compound & space group & method & formation energy from the elements [eV per atom] \\
\hline
NiGe(BO3)2 & R-3 & r²SCAN+U & -2.2 \\